We ran HSE06 hybrid DFT on P substituting for C (site 2 of 2) in Hf5C3Sn2 (space group C2/m) (1 in 9) (remark: doubtful) and found that its substitutional energy is 0.59 eV. When Ge substituting for Si (site 1 of 5) in Ti3Si5C8 (space group R3m) (20% Ge) is calculated with HSE06 hybrid DFT, the cell parameter a is 3.170 Å, the unit cell dimension c is 63.25 Å, the mean distance between the dopant and its 4 nearest neighbours is 1.958 Å and the relative change in volume per atom is 1.823 %. When the Co-Mg-Al compound Co2MgAl (space group I4/mmm, no. 139) is calculated with r²SCAN+rVV10, the calculated VBM–CBM gap is 0.00 eV. We ran DFT-LDA on the point defect Sn_Ni in ZrNi2Si2 (zirconium nickel silicide) (space group I4/mmm, no. 139) (1 in 10) (remark: doubtful: it includes the strain energy of another functional's geometry) and found that its substitutional energy is 3.28 eV.